MoLiS2 (P-1) | DD-RSH-CAM with spin-orbit coupling | computed DD-RSH-CAM minimum direct gap minus fundamental gap 0.03 eV